DFT results

HSE06 on r2SCAN geometries gives an O atom (bonded to 3 Ga and 1 Zn; to 2 Ga and 1 Zn without the defect; 2.72 Å from the defect) at interstitial H (charge -1; as a hydroxyl; nearest metals Ga at 2.4 Å, Ga at 2.5 Å, Ga at 2.5 Å, Ga at 2.6 Å and Zn at 2.6 Å) in amorphous Ga-Zn oxide (Ga:Zn = 5:1) (remark: such values missed their lab check; a learned potential made the glass; metals trap two of the electrons; includes a lasting rearrangement of the glass; the sign means little, as η is near 1) a quadrupole coupling C_Q of ¹⁷O of 2.92 MHz.